First-principles data

With DFT (PBEsol), we obtain for the (110) surface of ScTaGa2As2 (space group F222) (8.8 Å film) a density of states within about 0.2 eV of the Fermi level of 0.280 states/eV per atom. With DFT (PBE), we obtain for η-AuSn4 (space group Ccce) (remark: doubtful) a density of states within about 0.2 eV of the Fermi level of 0.479 states/eV per atom. With DFT (PBE), we obtain for L12 Pd3Fe (remark: doubtful) a density of states within about 0.2 eV of the Fermi level of 0.915 states/eV per atom. Calculations on rock-salt ScS with DFT-LDA yield a density of states within about 0.2 eV of the Fermi level of 0.543 states/eV per atom and a mean Fermi velocity of 7.106 10⁵ m/s. Calculations on θ-TaN (space group P-6m2) with AM05 yield a density of states within about 0.2 eV of the Fermi level of 0.035 states/eV per atom. With r2SCAN meta-GGA, we obtain for fcc Zr a density of states within about 0.2 eV of the Fermi level of 1.422 states/eV per atom and a mean Fermi velocity of 4.951 10⁵ m/s. Calculations on the (11-20) facet of hexagonal AlCu (space group P-6m2, No. 187) (7.0 Å thin film) with DFT-LDA yield a density of states within about 0.2 eV of the Fermi level of 0.286 states/eV per atom. Calculations on a film with its surfaces parallel to the (110) planes of YCu (t ≈ 7 Å, outermost Y atoms replaced with Sc) with DFT (PBE) yield a density of states within about 0.2 eV of the Fermi level of 1.090 states/eV per atom.